Computed values

Mg4Se3Te (space group #156), ε = +1.6% along [1-100], all other strain components zero / PBEsol (remark: without LO-TO splitting) / highest-frequency Γ mode without LO–TO splitting: 310 cm-1